Calculated properties

formula, symmetry, case, functional, volume [Å³ per atom]
rhombohedral TiMoNi3Al3, R3m, -, PET-OMat-S (machine-learned potential), 13.4
cubic Sc3InN4, P-43m, (111) in-plane biaxial strain of +1%, PBE, 15.2